Simulation summary

PBEsol run on tetragonal WGeSi (I4mm) (remark: without LO-TO splitting) finished: highest zone-center phonon = 373 cm-1
PBE0@PBE run on monoclinic Sr2ZnWO6 (010) (P21/c), 5.6 Å thick finished: calculated band gap = 5.42 eV
LDA run on 4H-SnS2 (P63mc), ultrathin sheet, 1L finished: electron affinity = 5.51 eV [measured: SnS2 (P-3m1): electron affinity 4.16 eV (single crystal, 300 K, slight surface contamination, possible band bending, XPS and IPES)]
HSE06@PBE run on CuPt-ordered InP0.5As0.5 (11-20) (R3m), 4.2 Å thick finished: calculated smallest direct gap = 2.332 eV
PBE run on monoclinic Sc5InN6 (010) (C2/m), 14.5 Å thick finished: ionization potential = 3.60 eV
PBE run on trigonal RuIr2 (0001) (P-3m1), 13.4 Å thick finished: density of states within about 0.2 eV of the Fermi level = 1.093 states/eV per atom
PBE run on tetragonal Zr2Au (I4/mmm), silver substituting for gold, 1/9 substitution finished: lattice constant a = 3.299 Å, lattice constant c = 11.74 Å, mean distance from the doped site to its 12 nearest neighbours = 3.090 Å, change in volume per atom = 0.060 %
PBEsol run on Al2AsP (P-4m2) (remark: doubtful) finished: static dielectric constant = 11.0
LDA run on CoFe (P-6m2) (remark: doubtful: it includes the strain energy of another functional's geometry) finished: formation energy = 0.00 eV/atom
WC run on hexagonal Cs6AuCuO2 (P-6m2), neutral oxygen monovacancy, 30-site supercell, all Δμ = 0 relative to the elemental phases (remark: doubtful: it includes the strain energy of another functional's geometry) finished: formation energy = 3.72 eV
PBE+D3(BJ) run on Hf3S4Se2 (C2/m) (remark: doubtful) finished: electron effective mass = 0.51 m_e
PBE run on Ga3Nb3N8 (Pm), Ge substituting for Ga (site 2 of 3), 1 in 6 finished: substitution energy = 0.95 eV
AM05 run on monoclinic ordered Sn0.3Ge0.7 (Cm), antimony substituting for tin (next to 2 Ge and 2 Sn), 16.7% Sb doping finished: density of states within about 0.4 eV of the Fermi level = 0.164 states/eV per atom
r2SCAN run on rock-salt ZrN (110) (Fm-3m), 14.5 Å thick finished: density of states within about 0.2 eV of the Fermi level = 0.367 states/eV per atom
PBEsol run on HfAl (P-6m2), (11-20) surface, 10.7 Å film finished: density of states within about 0.2 eV of the Fermi level = 0.595 states/eV per atom
PBEsol run on rhombohedral NaScNCl (R3m), neutral scandium antisite on the sodium site, supercell size: 52 atoms finished: mean outward shift of the defect site's first shell of neighbours = -0.147 Å, largest shift of a host atom = 0.180 Å
MACE-MPA-0 (machine-learned potential) run on tetragonal HfZrGe2O8 (P422) finished: volume = 10.6 Å³/atom
PBE run on trigonal CdZnSSe (11-20) (P3m1), 6.2 Å thick finished: surface energy = 0.30 J/m2
SevenNet-l3i5 (machine-learned potential) run on trigonal BaSrMnSnO6 (P3m1) (remark: doubtful: the cell and its end members may not have kept one structure) finished: energy of mixing from Ba2MnSnO6 and Sr2MnSnO6 in the P-3m1 structure = 5.085 meV/atom
PBE run on tetragonal SnGeSeTe (110) (P4mm), 5.9 Å thick (remark: doubtful: it includes the strain energy of another functional's geometry) finished: surface energy = 0.11 J/m2
SevenNet-l3i5 (machine-learned potential) run on monoclinic Sn2Ge4Te3Se3 (Cm) finished: transverse speed of sound in a polycrystal = 1.467 km/s, elastic Debye temperature = 161.2 K
PBE run on trigonal Zn6S5Se (P3m1), neutral zinc monovacancy (site 4 of 6), 36-site supercell, all Δμ = 0 relative to the elemental phases finished: formation energy = 4.06 eV
MACE-MPA-0 (machine-learned potential) run on Pt2GeSi (Pmc21), (010) surface, 6.0 Å film finished: surface energy = 1.46 J/m2
PBEsol run on Ga4Al4As7Sb (Pm), Sn substituting for Al (site 3 of 4), 1 in 8 finished: calculated gap between filled and empty levels = 0.000 eV